Calculated properties

| compound | symmetry | system | method | remark | result |
|---|---|---|---|---|---|
| amorphous Al3O3N | - | reaction Al-N + HCl → Al-Cl + H-N of one molecule with one Al-N bond, at one 1.97 Å bond picked for a low transition state and for a low product, with the attacked Al bonded to 2 O and 2 N, and the leaving N to 4 Al at angles of 106°, 113° and 117° to the bond | r2SCAN on r2SCAN+rVV10 geometries | the same calculation in r2SCAN+rVV10 missed its lab check on reaction energies; a learned potential made the glass; other bonds change too; the search is unsure in glasses with a metal; the molecule falls apart with no barrier; includes a lasting rearrangement of the glass | reaction energy relative to the gas-phase molecule and the pristine glass (negative = exothermic) 0.23 eV |
| YAG (YAG) | Ia-3d | interstitial iron atom | r2SCAN | this charge state isn't settled | QTAIM charge of the Fe atom with the defect in the +4 charge state 1.80 e |
| bixbyite indium oxide | - | rhodium on the indium site, In site with 6 O ligands, mean bond length 2.18 Å, net spin moment 1 μB when the charge is +1 and 0 μB when it is 0 | HSE06 | the host also self-traps holes; such barriers missed their lab check, and real ones can be far lower | hole capture barrier Eb (classical, CCD, initial charge state q = 0) 0.26 eV; Marcus barrier for hole capture in charge state 0 0.19 eV |
| Si(100)-(2×1), with one NH2 and one H on each dimer, and every NH2 on the same side of the row | - | F atom (bonded to Si of the surface; one of 3 alike) of reacted ClF3 (split into Cl (on Si) and 3 × F (on Si)), coverage 0.85 per nm² | PBEsol ΔSCF on r2SCAN+rVV10 geometries | not checked against measurements; other products may be lower | ΔBE F 1s vs. gaseous ClF3 reference averaged over 3 F atoms bonded to Cl -3.91 eV |